We ran WC on cubic LiHfPtGa [F-43m] and found that its ΔEf is -0.8 eV/atom. When tetragonal Rh2AgIn3 [P4/mmm] is calculated with AM05, the ΔEf is -0.3 eV/atom. When tetragonal Y2AuCu [P4/mmm] is calculated with HSE06, the ΔEf is -0.6 eV/atom. We ran PET-OMAD-S+D3(BJ) (machine-learned potential) on orthorhombic CsMg2Zn2As3 [Pmmm] and found that its ΔEf is -0.5 eV/atom. We ran r²SCAN on orthorhombic SnSe2 [Fdd2] and found that its ΔEf is -0.4 eV/atom. When SnSe2 (P-3m1) is measured, the formation enthalpy is -124.7 kJ/mol, or -0.4308 eV/atom (298 K). We ran rev-vdW-DF2 on trigonal Sn2Cd4SeTe5 [P3m1] and found that its ΔEf is -0.3 eV/atom. When orthorhombic Zn2HgSe3 [I212121] is calculated with r²SCAN, the ΔEf is -0.5 eV/atom. We ran GGA-PBEsol on Ga2Al2P3Bi [P3m1] and found that its ΔEf is -0.3 eV/atom. We ran optB86b-vdW on orthorhombic Sr2Cu2Al [Immm] (remark: doubtful: it includes the strain energy of another functional's geometry) and found that its ΔEf is -0.2 eV/atom. When Fr4ZnAs2 [R-3m] is calculated with PET-MAD-S 1.6 (machine-learned potential), the ΔEf is -0.5 eV/atom. We ran MACE-MPA-0+D3(BJ) (machine-learned potential) on triclinic AlClI2 [P1] and found that its ΔEf is -1.2 eV/atom. We ran RPA@r2SCAN on HfSeH2 [R3m] and found that its ΔEf is -0.8 eV/atom. We ran GGA-PBEsol on orthorhombic AgAlSeS [I212121] and found that its ΔEf is -0.7 eV/atom. When triclinic W2O2I7Br [P1] is calculated with LDA (remark: doubtful: it includes the strain energy of another functional's geometry), the ΔEf is -1.0 eV/atom. When rhombohedral KNa2InCl6 [R-3] is calculated with r²SCAN, the ΔEf is -1.8 eV/atom. We ran GGA-PBEsol on TaRuNiCu [Pmmm] and found that its ΔEf is -0.2 eV/atom.